Simulation summary

According to r2SCAN, TiCr5 (Cmmm) has an average interband ε₂ between 800 and 2500 nm of 19. According to r2SCAN, intermetallic Y4Ru3Pt (Pmmm, orthorhombic) has an ε″ (interband, 3 eV) of 9.8 and an ε″ (interband, 5 eV) of 9.2. At the r2SCAN level, Co3Pt5 (P4/mmm) shows a calculated electronic band gap of 0.00 eV. According to r2SCAN, barium gold gallium germanide (Ba2Au3GaGe4) (P-4m2, tetragonal) has an average atomic basin volume of barium from Bader analysis of 25.2 Å3, an average atomic basin volume of gold from Bader analysis of 25.5 Å3, an average atomic basin volume of gallium from Bader analysis of 19.1 Å3 and an average atomic basin volume of germanium from Bader analysis of 20.2 Å3.